CpRh(η4-C4H6)/H₂O₂ thermal ALD process for Rh on Rh(111), doses: 10 Pa for 2 s then 100 Pa for 10 s, with 5 s purges; a mean-field microkinetic model on r2SCAN+rVV10//rev-vdW-DF2 (worse than guessing on published processes) (remark: this model missed its lab check; depends on steps whose barriers are unknown; the precursor already loosens a ligand as it lands; the model has no sink for the precursor's carbon, so any that stays limits growth; the slab's lower magnetic state isn't used; self-limited growth); net Rh growth per cycle (300 °C) 2.7 atoms/nm²; net Rh growth per cycle (400 °C) 2.4 atoms/nm²